Calculated properties

Formula  Space group  System  Theory  Remark  Result
zinc-blende ZnS  F-43m  In migration by the interstitial mechanism, path: the lowest for long-range travel, charge +1  r2SCAN  a rival form or path lies close; not checked against measurements  pressure derivative of the migration barrier, dE_m/dP 4.7 Å3; minimum ∂E$_{m}$/∂ε$_{biax}$ over orientations, (001) plane, tensile strain positive -25 meV/%; dE_m/dε for in-plane biaxial strain, (001) plane (ε > 0 in tension, max. over orientations) -5 meV/%; lowest (signed) strain coefficient of the migration energy among orientations, under uniaxial tension along [110] -68 meV/%; (∂E$_{m}$/∂ε)_max over orientations, uniaxial stress along [110], tension positive 50 meV/%
theta-TaN  P-6m2  As migration by the vacancy mechanism, path: the lowest for long-range travel within one plane, on N's site, paired with a vacancy of N  r2SCAN  a rival form or path lies close; a doubtful electronic state; not checked against measurements  pressure derivative of the migration barrier, dE_m/dP 2.0 Å3; ∂E$_{m}$/∂ε$_{biax}$ in the (001) plane, tensile strain positive -100 meV/%; lowest (signed) strain coefficient of the migration energy among orientations, under uniaxial tension along [100] -70 meV/%; (∂E$_{m}$/∂ε)_max over orientations, uniaxial stress along [100], tension positive 34 meV/%
rutile stannic oxide  -  Br interstitial migration, path: the lowest for long-range travel along one line, charge +1  PBEsol  a rival form or path lies close; not checked against measurements  pressure derivative of the migration barrier, dE_m/dP -0.8 Å3; ∂E$_{m}$/∂ε$_{biax}$ in the (001) plane, tensile strain positive -87 meV/%; lowest (signed) strain coefficient of the migration energy among orientations, under uniaxial tension along [100] -50 meV/%; (∂E$_{m}$/∂ε)_max over orientations, uniaxial stress along [100], tension positive 17 meV/%
niobium metal  -  Nb-vacancy-assisted migration of Nb-site Pd, path: the lowest for long-range travel  PBEsol  an unconfirmed saddle; this method missed its lab check  pressure derivative of the migration barrier, dE_m/dP 1.0 Å3